Computed values

tetragonal GdAg6Ge2 (space group I4/mmm, No. 139)
functional: r2SCAN meta-GGA
mean atomic volume: 19 Å3/atom